First-principles data

When a neutral O interstitial in LiLa2FeO6 (R-3) (40-atom cell) is calculated with M08-HX (remark: not the ground state), the calculated largest gap near EF is 3.716 eV, the calculated highest occupied to lowest unoccupied eigenvalue gap is 3.716 eV, the total spin magnetic moment of the cell is 12 μ_B and the max. atomic spin moment ms is 3.353 μ_B.